crystal, space group, case, theory, work function [eV]
Zn3Sr, No. 166, "(11-20) face, slab thickness = 4.3 Å", r2SCAN+SOC, 3.43